{"compound": "indium aluminum antimonide InAl3Sb4", "space_group": "Cm, monoclinic", "system": "(0 1 0)-oriented surface, slab thickness = 11.1 Å", "method": "DFT-PBEsol", "electron affinity (EA) [eV]": 4.30}
{"compound": "Pt5SnP", "space_group": "P4/mmm", "method": "DFT (r2SCAN)", "lattice parameter along the a axis [Å]": 3.956, "c-axis lattice parameter [Å]": 7.108}
{"compound": "Ru4Ni3 intermetallic", "space_group": "C2/m, monoclinic", "system": "(0 0 1)-oriented surface, slab thickness = 7.6 Å", "method": "DFT (r2SCAN)", "N(E) within ~0.2 eV of EF [states/eV per atom]": 1.331}
{"compound": "Ba4SO3", "space_group": "P-43m, cubic", "method": "BEEF-vdW", "remark": "doubtful", "directional harmonic mean hole mass ⟨1/mh*⟩⁻¹ [m0]": 2.992}
{"compound": "Mg2RhNiSb2", "space_group": "Ibam", "method": "DFT-PBEsol", "lowest optical-branch frequency at the BZ center (negative for an imaginary mode) [cm-1]": 63.65}
{"compound": "SrFe2PAs", "space_group": "I4mm, tetragonal", "system": "V_Fe×, vs. pure elements, 25 atoms/cell", "method": "PET-OMat-S (machine-learned potential)", "energy of formation [eV]": 0.90}
{"compound": "Ga6PAs2Sb3", "space_group": "P3m1, trigonal", "system": "Sb_P×, vs. pure elements, 48 atoms/cell", "method": "MACE-MPA-0 (machine-learned potential)", "energy of formation [eV]": 0.26}
{"compound": "thortveitite-type In2Si2O7", "system": "Pt_In, 1 out of 6", "method": "r²SCAN+D3(BJ)-ATM", "energy of substitution [eV]": 5.29}
{"compound": "zirconium ruthenium silicide Zr3Ru2Si4", "space_group": "C2/m, monoclinic", "system": "(0 1 0)-oriented surface, slab thickness = 8.0 Å", "method": "DFT (r2SCAN)", "surface energy per unit area [J m-2]": 2.15}
{"compound": "MgV2O6", "space_group": "C2/m", "system": "Sc substituting for V, 1 in 6", "method": "DFT-PBEsol", "lattice parameter along the a axis [Å]": 9.946, "unit-cell edge length b [Å]": 3.204, "c-axis lattice parameter [Å]": 7.654, "average of the 5 shortest interatomic distances from the doping site [Å]": 2.038, "volumetric strain based on volume per atom [%]": 2.759}
{"compound": "actinium iron lead oxide AcFePb2O6", "space_group": "R3, rhombohedral", "method": "DFT (r2SCAN)", "lattice parameter along the a axis [Å]": 5.725, "c-axis lattice parameter [Å]": 16.04}
{"compound": "sodium strontium oxide Na2SrO2", "space_group": "P-3m1, trigonal", "system": "(11-20)-oriented surface, slab thickness = 7.5 Å", "method": "hybrid DFT (HSE06)", "electron affinity (EA) [eV]": 1.32}
{"compound": "silver zinc gallium selenide AgZn2GaSe4", "space_group": "Pm, monoclinic", "system": "P_Se (next to 1 Ga and 3 Zn), 1 out of 16", "method": "hybrid DFT (HSE06)", "energy of substitution [eV]": 1.53}
{"compound": "MnNiSn intermetallic", "space_group": "P63/mmc, hexagonal", "method": "DFT (r2SCAN)", "formation enthalpy [eV atom⁻¹]": -0.18}
{"compound": "copper cobalt lead selenide Cu2CoPbSe4", "space_group": "Fmm2, orthorhombic", "method": "MACE-MPA-0 (machine-learned potential)", "average volume per atom [Å³/atom]": 23.7}
{"compound": "manganese chromium aluminum selenide Mn2Cr3AlSe8", "space_group": "R-3m, rhombohedral", "method": "HSE12", "net magnetization [μB per atom]": 1.36}
{"compound": "Nb4N5", "space_group": "I4/m", "system": "(110) surface, 19.3 Å film", "method": "MS-PBEl", "work function Φ [eV]": 3.22}
{"compound": "tantalum ruthenium silicide TaRuSi", "space_group": "Pnma, orthorhombic", "system": "(0 1 0)-oriented surface, slab thickness = 5.8 Å", "method": "DFT (r2SCAN)", "mean NN distance [Å]": 2.428, "film thickness measured between the outermost atomic centers [Å]": 3.956, "shortest interatomic distance [Å]": 2.273}
{"compound": "Mg5La2Sc intermetallic", "space_group": "I4/mmm, tetragonal", "system": "(1 0 0)-oriented surface, slab thickness = 7.5 Å", "method": "MACE-MPA-0 (machine-learned potential)", "remark": "doubtful: the cell's symmetry or starting geometry may have kept it from a lower structure", "surface energy per unit area [J m-2]": 0.71}
{"compound": "InAl3N2As2", "space_group": "P3m1, trigonal", "system": "(11-20)-oriented surface, slab thickness = 5.5 Å", "method": "DFT-PBEsol", "electron affinity (EA) [eV]": 4.56}
{"compound": "Ba8Ir4Al3Ga", "space_group": "R3m", "method": "HSE12s", "average volume per atom [Å³/atom]": 37.2}
{"compound": "Fe9Pt2Ni intermetallic", "space_group": "P4/mmm, tetragonal", "system": "V_Ni×, vs. pure elements, 48 atoms/cell", "method": "DFT (r2SCAN)", "remark": "doubtful: it includes the strain energy of another functional's geometry", "energy of formation [eV]": 1.81}
{"compound": "Y2CI2", "space_group": "P-3m1", "system": "sheet, 1 layer", "method": "MS1", "electron affinity (EA) [eV]": 4.42}
{"compound": "AgAlTe2", "space_group": "I-42d", "system": "Be substituting for Ag, 1 in 10", "experiment": "undoped AgAlTe2 (I-42d): band gap 2.27 eV", "method": "hybrid DFT (HSE06)", "remark": "doubtful: the cells may be in different spin or electronic states, so their differences needn't come from the stated change", "computed width of the largest electronic gap close to EF [eV]": 1.958}
{"compound": "RbC2N2I3", "space_group": "Pmmn, orthorhombic", "method": "DFT-PBEsol", "computed width of the largest electronic gap close to EF [eV]": 3.149, "computed electronic gap between occupied and empty levels [eV]": 3.149}
{"compound": "Ga5Al2P3Sb4", "space_group": "Cm, monoclinic", "system": "Ge_Ga (site 3 of 5), 1 out of 15", "method": "hybrid DFT (HSE06)", "computed electronic gap between occupied and empty levels [eV]": 0.000}
{"compound": "Mg2GeO4", "space_group": "R-3, rhombohedral", "method": "r²SCAN+D3(BJ)-ATM", "remark": "doubtful: it includes the strain energy of another functional's geometry", "formation enthalpy [eV atom⁻¹]": -2.53}
{"compound": "yttrium germanide Y2Ge5", "space_group": "Pmmn, orthorhombic", "method": "DFT-PBEsol", "lowest optical-branch frequency at the BZ center (negative for an imaginary mode) [cm-1]": 47.40}
{"compound": "cubic Sc3In", "system": "V_In×, calculated in a cell of 32 atoms", "method": "DFT-PBEsol", "avg. 1NN radial relaxation around the defect (+ outward, − inward) [Å]": 0.023, "greatest distance moved by any host atom [Å]": 0.023}
{"compound": "K3MoO3F3", "space_group": "R3, rhombohedral", "method": "hybrid DFT (HSE06)", "formation enthalpy [eV atom⁻¹]": -2.51}
{"compound": "MnAl6 intermetallic", "space_group": "Cmcm, orthorhombic", "method": "HSEsol", "N(E) within ~0.4 eV of EF [states/eV per atom]": 0.211}
{"compound": "YPt2Al3", "space_group": "P-3m1", "system": "neutral Pt vacancy, 54-atom cell", "method": "BEEF-vdW", "remark": "doubtful", "N(E) within ~0.4 eV of EF [states/eV per atom]": 0.399}